Computed values

formula, space group, case, functional, remark, result
amorphous SiO2 with 4.1 OH/nm², -, "band of the umbrella of CH3 bonded to O (2 modes per cell) at the reacting site after the step O-H* + SiPh(OMe)3 → O-SiPh(OMe)2* + MeOH, cell area 1.5 nm²", PBEsol, "such values missed their lab check in r2SCAN+rVV10; one small patch, and a learned potential made the glass; the product may have lower forms", harmonic wavenumber (intensity-weighted mean) 1411 cm-1
otherwise H-covered Si(110), -, "band of the Si-H stretch of SiH bonded to three Si (2 modes per cell) at the reacting site after the step SiH2Cl2(g) → SiH2Cl* + Cl* (at two bonded surface atoms (bare Si and bare Si)), 1.3 nm² cell", rev-vdW-DF2, the product may have lower forms, harmonic wavenumber (intensity-weighted mean) 2099 cm-1
(0001) surface of β-Si3N4 bearing 6.0 NH2 and 6.0 NH per square nanometer, -, "band of the scissor of NH2 bonded to Hf and Si (the lower in wavenumber of 2 such; 2 modes per cell) at the reacting site after the step N-H* + Hf(OMe)4 → N-Hf(OMe)3* + MeOH, cell area 1.5 nm²", r2SCAN+rVV10, such values missed their lab check in r2SCAN+rVV10; the product may have lower forms, harmonic wavenumber (intensity-weighted mean) 1550 cm-1; harmonic wavenumber with D in place of H 1157 cm-1
monoclinic hafnium oxide, P2_1/c, "Sc-N pair (ScHf–NO), charge +1, at a 3-fold site of O, C1 symmetry, local vibrational mode: the only one, mainly a stretch of O-N", PBEsol at r2SCAN's lattice, "its lab check passed, but had no case like this", harmonic wavenumber 987 cm-1